DFT results

Crystal & Space group & Method & Result & experiment \\
\hline
BeZnC & F-43m & r²SCAN & ρ$_{calc}$ 5.18 g/cm³; energy above the convex hull of competing phases 544 meV/atom; energy of cohesion 3.90 eV atom⁻¹ & - \\
Al4As2S3 & Pca21 & r²SCAN+rVV10 & ρ$_{calc}$ 2.92 g/cm³; energy above the convex hull of competing phases 31 meV/atom; energy of cohesion 4.31 eV atom⁻¹ & - \\
HgCdI4 & P-4m2 & r²SCAN & ρ$_{calc}$ 5.26 g/cm³; energy above the convex hull of competing phases 2 meV/atom; energy of cohesion 1.64 eV atom⁻¹ & - \\
TeSe$_{3}$ & P3$_{1}$21 & r²SCAN & ρ$_{calc}$ 4.94 g/cm³; energy above the convex hull of competing phases 2 meV/atom; energy of cohesion 2.47 eV atom⁻¹ & - \\
Ag3Zn5Al3 & P3m1 & r²SCAN & ρ$_{calc}$ 7.09 g/cm³; energy above the convex hull of competing phases 32 meV/atom; energy of cohesion 2.44 eV atom⁻¹; electronic DOS g(E$_{F}$) 0.30 per eV per atom & - \\
Rb$_{2}$Se$_{2}$O$_{7}$ & C2/c & r²SCAN & ρ$_{calc}$ 3.66 g/cm³; energy above the convex hull of competing phases -30 meV/atom; energy of cohesion 3.61 eV atom⁻¹ & - \\
La$_{3}$Sn & Pm-3m & r²SCAN+rVV10 & ρ$_{calc}$ 7.07 g/cm³; energy above the convex hull of competing phases -11 meV/atom; energy of cohesion 4.62 eV atom⁻¹; electronic DOS g(E$_{F}$) 1.26 per eV per atom & - \\
Bi$_{2}$Mo$_{3}$Te$_{3}$ & C2/m & r²SCAN+rVV10 & ρ$_{calc}$ 7.86 g/cm³; energy above the convex hull of competing phases 21 meV/atom; energy of cohesion 4.00 eV atom⁻¹ & - \\
Hf2TiC3 & P-3m1 & r²SCAN & ρ$_{calc}$ 10.40 g/cm³; energy above the convex hull of competing phases 41 meV/atom; energy of cohesion 7.75 eV atom⁻¹; electronic DOS g(E$_{F}$) 0.12 per eV per atom & - \\
Al$_{2}$SnO$_{5}$ & Pbam & r²SCAN & ρ$_{calc}$ 4.27 g/cm³; energy above the convex hull of competing phases 99 meV/atom; energy of cohesion 5.74 eV atom⁻¹ & - \\
TiNb$_{3}$C$_{3}$ & Pm-3m & GGA-PBEsol & ρ$_{calc}$ 7.18 g/cm³; energy above the convex hull of competing phases 164 meV/atom; electronic DOS g(E$_{F}$) 0.90 per eV per atom & - \\
Nb2VC2 & C2/m & r²SCAN & ρ$_{calc}$ 7.09 g/cm³; energy above the convex hull of competing phases 39 meV/atom; energy of cohesion 7.16 eV atom⁻¹; electronic DOS g(E$_{F}$) 0.41 per eV per atom & - \\
Zr$_{2}$Nb$_{6}$MoPb & P4/mmm & r²SCAN & ρ$_{calc}$ 8.86 g/cm³; energy above the convex hull of competing phases 84 meV/atom; energy of cohesion 5.87 eV atom⁻¹; electronic DOS g(E$_{F}$) 0.94 per eV per atom & - \\
ScNi$_{2}$CuBe$_{2}$ & Cmmm & r²SCAN & ρ$_{calc}$ 5.74 g/cm³; energy above the convex hull of competing phases 35 meV/atom; energy of cohesion 4.49 eV atom⁻¹; electronic DOS g(E$_{F}$) 0.46 per eV per atom & - \\
NdBiTeO$_{6}$ & P2$_{1}$2$_{1}$2$_{1}$ & r²SCAN & ρ$_{calc}$ 7.35 g/cm³; energy above the convex hull of competing phases 4 meV/atom & - \\
NaMn2Ge2 & I4/mmm & revTPSS & ρ$_{calc}$ 5.37 g/cm³; electronic DOS g(E$_{F}$) 0.43 per eV per atom & - \\
Na$_{3}$HTe & Pnma & r²SCAN & ρ$_{calc}$ 2.81 g/cm³; energy above the convex hull of competing phases 65 meV/atom; energy of cohesion 2.30 eV atom⁻¹ & - \\
CuAlO2 & I-42d & r²SCAN & ρ$_{calc}$ 4.65 g/cm³; energy above the convex hull of competing phases 200 meV/atom; electronic DOS g(E$_{F}$) 0.04 per eV per atom & CuAlO2 (delafossite, R-3m): density 5.06 g/cm³ \\
LiSr$_{4}$B$_{3}$P$_{6}$ & Im-3m & r²SCAN & ρ$_{calc}$ 2.74 g/cm³; energy above the convex hull of competing phases 175 meV/atom; energy of cohesion 4.17 eV atom⁻¹ & - \\
TlPb$_{2}$LaSnSe$_{4}$S & P6$_{3}$mc & r²SCAN & ρ$_{calc}$ 6.77 g/cm³; energy above the convex hull of competing phases 26 meV/atom; energy of cohesion 3.81 eV atom⁻¹ & - \\
CaMgO$_{2}$ & R-3m & r²SCAN & ρ$_{calc}$ 3.48 g/cm³; energy above the convex hull of competing phases 93 meV/atom; energy of cohesion 5.37 eV atom⁻¹ & - \\
Bi$_{2}$Hg$_{2}$TaO$_{4}$F$_{4}$ & P2$_{1}$/c & r²SCAN+rVV10 & ρ$_{calc}$ 9.69 g/cm³; energy above the convex hull of competing phases 47 meV/atom; energy of cohesion 4.43 eV atom⁻¹; electronic DOS g(E$_{F}$) 0.04 per eV per atom & - \\
MgSnTeO$_{6}$ & P4$_{2}$nm & r²SCAN & ρ$_{calc}$ 5.98 g/cm³; energy of cohesion 4.53 eV atom⁻¹ & - \\
CsSbTe$_{4}$ & P2$_{1}$/c & r²SCAN+rVV10 & ρ$_{calc}$ 5.00 g/cm³; energy above the convex hull of competing phases 66 meV/atom; energy of cohesion 2.63 eV atom⁻¹ & - \\
Ni2PdP & Cmcm & r²SCAN & ρ$_{calc}$ 8.94 g/cm³; energy above the convex hull of competing phases -25 meV/atom; energy of cohesion 4.68 eV atom⁻¹; electronic DOS g(E$_{F}$) 0.41 per eV per atom & - \\
InGa5N6 & Pmc21 & r²SCAN & ρ$_{calc}$ 6.31 g/cm³; energy of cohesion 4.31 eV atom⁻¹ & - \\
half-Heusler TiPtGe & F-43m & r²SCAN & ρ$_{calc}$ 9.97 g/cm³; energy above the convex hull of competing phases -235 meV/atom; energy of cohesion 5.71 eV atom⁻¹ & - \\
Sc$_{3}$TeSe & P2$_{1}$/m & r²SCAN & ρ$_{calc}$ 4.78 g/cm³; energy above the convex hull of competing phases 79 meV/atom; energy of cohesion 4.58 eV atom⁻¹; electronic DOS g(E$_{F}$) 0.45 per eV per atom & - \\
MgCo$_{2}$TiO$_{6}$ & R3 & r²SCAN+U & ρ$_{calc}$ 5.13 g/cm³; energy above the convex hull of competing phases 83 meV/atom & - \\
YMo$_{2}$Al$_{4}$B & I4/mmm & r²SCAN & ρ$_{calc}$ 5.04 g/cm³; energy of cohesion 4.54 eV atom⁻¹; electronic DOS g(E$_{F}$) 0.598 per eV per atom & - \\
FeCo$_{3}$Ni$_{2}$ & Cmmm & r²SCAN & ρ$_{calc}$ 8.91 g/cm³; energy above the convex hull of competing phases 60 meV/atom; energy of cohesion 4.72 eV atom⁻¹; electronic DOS g(E$_{F}$) 0.88 per eV per atom & - \\
K$_{8}$Ba$_{4}$Y$_{4}$Se$_{11}$SI$_{3}$Br & Pm & r²SCAN & ρ$_{calc}$ 3.96 g/cm³; energy of cohesion 4.11 eV atom⁻¹ & - \\